GaN (0001) face bearing H2O on one in four first-layer Ga atoms and OH on all the others, etch step *Ga + *OH + HF(g) → *Ga-F + H2O(g) (HF turning OH into H2O), simulation cell with a 1.05 nm² cross-section parallel to the surface; r2SCAN+rVV10 (remark: the polar slab has an unscreened field; the saddle covers only a later part of the step; the surface is metastable, as it has a lower form); Ga-F distance at the transition state (a bond that the reaction forms) 2.78 Å; O-H distance at the transition state (a bond that the reaction forms) 1.03 Å; F-H distance at the transition state (a bond that the reaction breaks) 1.39 Å; O-Ga distance at the transition state (a bond that the reaction breaks) 1.93 Å; lower bound on the transition state's imaginary frequency 116 cm-1